Simulation summary

With r²SCAN ΔSCF, we obtain for the cadmium-phosphorus pair (Cd_In–P_In) in zinc-blende indium(III) phosphide in F4̄3m (charge +1, atom: In with 4 P at 2.54 to 2.66 Å, 4.1 Å from the defect) (remark: such values missed their lab check, which had only other elements; one k-point can split like atoms by about 0.3 eV) a core-level In 3d binding-energy shift (relative to the perfect crystal) of 0.39 eV, an initial-state part of the In 3d shift (relative to the perfect crystal) of 0.40 eV and a final-state (screening) part of the In 3d shift (relative to the perfect crystal) of -0.01 eV.
Calculations on an In atom (neighbours O at 2.12, 2.12, 2.15, 2.20, 2.23 and 2.38 Å; nearest metal Ga at 3.07 Å; 2.59 Å from the defect) at interstitial H (charge +1; as a hydroxyl; nearest metals Ga at 2.4 Å, Ga at 2.5 Å, In at 2.6 Å, Ga at 2.9 Å and In at 3.3 Å) in In-Ga-O in the amorphous phase (In:Ga at. ratio 1:2) with LAK ΔSCF on r²SCAN geometries (remark: not checked against measurements; a learned potential made the glass; includes a lasting rearrangement of the glass; without the cell's charged background, about 0.2 eV higher per unit of positive charge) yield a core-level In 3d binding-energy shift (relative to its element's mean in the defect-free film) of -0.22 eV.
Calculations on an In atom (with a share of the trapped electrons; neighbours O at 2.06, 2.13, 2.23 and 2.27 Å; nearest metal In at 2.71 Å; 2.03 Å from the defect) at an O vacancy with one H 3.7 Å away (charge -1; as H on metal; the missing O was bonded to 2 In and 1 Ga; the metals nearest to the vacant site are In at 2.0 Å, In at 2.0 Å, In at 3.4 Å, In at 3.4 Å and In at 3.5 Å) in In-Ga-O in the amorphous phase (In:Ga at. ratio 3:1) with LAK ΔSCF on r²SCAN geometries (remark: not checked against measurements; a learned potential made the glass; metals trap two of the electrons, and in HSE06 such forms are almost never as stable as charge +1; without the cell's charged background, about 0.2 eV higher per unit of positive charge) yield a core-level In 3d binding-energy shift (relative to its element's mean in the defect-free film) of -0.33 eV.
Calculations on an In atom (neighbours O at 2.10, 2.11, 2.15, 2.29 and 2.42 Å; H at 1.90 Å; nearest metal In at 3.15 Å; 1.9 Å from the defect) at an O vacancy holding two H (charge 0; as two H on metals; the missing O was bonded to 2 In and 2 Zn; nearest metals In at 2.2 Å, In at 2.2 Å, Zn at 2.4 Å, Zn at 3.1 Å and Zn at 3.1 Å) in amorphous In-Ga-Zn oxide (In:Ga:Zn = 2:1:3) with LAK ΔSCF on r²SCAN geometries (remark: not checked against measurements; a learned potential made the glass) yield a core-level In 3d binding-energy shift (relative to its element's mean in the defect-free film) of -0.36 eV.
Calculations on an In atom (with a share of the trapped electrons; neighbours O at 2.09, 2.13, 2.16 and 2.33 Å; nearest metal In at 3.02 Å; 4.16 Å from the defect) at interstitial H (charge -1; as a hydroxyl; nearest metals Ga at 2.3 Å, In at 2.6 Å, In at 2.7 Å, Ga at 2.7 Å and Ga at 2.7 Å) in amorphous In-Ga oxide (In:Ga = 1:1) with LAK ΔSCF on r²SCAN geometries (remark: not checked against measurements; a learned potential made the glass; metals trap two of the electrons, and in HSE06 such forms are almost never as stable as charge +1; includes a lasting rearrangement of the glass; without the cell's charged background, about 0.2 eV higher per unit of positive charge) yield a core-level In 3d binding-energy shift (relative to its element's mean in the defect-free film) of -0.50 eV.
With LAK ΔSCF on r²SCAN geometries, we obtain for an In atom (with a share of the trapped electrons; neighbours O at 2.13, 2.17, 2.31 and 2.51 Å; nearest metal In at 2.84 Å; 1.59 Å from the defect) at an O vacancy holding one H (charge -1; as H on metal; the missing O was bonded to 2 In and 2 Zn; nearest metals In at 1.6 Å, In at 2.0 Å, Zn at 2.1 Å, Zn at 3.2 Å and Zn at 3.5 Å) in amorphous In-Ga-Zn oxide (In:Ga:Zn = 5:1:3) (remark: not checked against measurements; a learned potential made the glass; metals trap two of the electrons, and in HSE06 such forms are almost never as stable as charge +1; without the cell's charged background, about 0.2 eV higher per unit of positive charge) a core-level In 3d binding-energy shift (relative to its element's mean in the defect-free film) of 0.02 eV.
Calculations on an In atom (with a share of the trapped electrons; neighbours O at 2.23, 2.23 and 2.33 Å; nearest metal Zn at 2.84 Å; 2.91 Å from the defect) at interstitial H (charge -1; as a hydroxyl; nearest metals Ga at 2.3 Å, Ga at 2.4 Å, In at 2.8 Å, In at 2.8 Å and Zn at 2.9 Å) in amorphous multicomponent oxide with In, Ga and Zn cations in a mole ratio of 1:1:2 with LAK ΔSCF on r²SCAN geometries (remark: not checked against measurements; a learned potential made the glass; it may ionize in a larger cell; metals trap two of the electrons, and in HSE06 such forms are almost never as stable as charge +1; includes a lasting rearrangement of the glass; without the cell's charged background, about 0.2 eV higher per unit of positive charge) yield a core-level In 3d binding-energy shift (relative to its element's mean in the defect-free film) of -0.25 eV.
Calculations on an In atom (with a share of the trapped electrons; neighbours O at 2.08, 2.18, 2.24 and 2.50 Å; nearest metal In at 2.88 Å; 1.33 Å from the defect) at an O vacancy (charge 0; the missing O was bonded to 3 In; nearest metals In at 1.3 Å, In at 1.7 Å, In at 3.4 Å, Zn at 3.5 Å and In at 3.5 Å) in In-Zn-O in the amorphous phase (In:Zn at. ratio 2:1) with r²SCAN ΔSCF (remark: not checked against measurements; a learned potential made the glass; the structure isn't a minimum in HSE06; it may ionize in a larger cell; includes a lasting rearrangement of the glass) yield a core-level In 3d binding-energy shift (relative to its element's mean in the defect-free film) of -0.78 eV.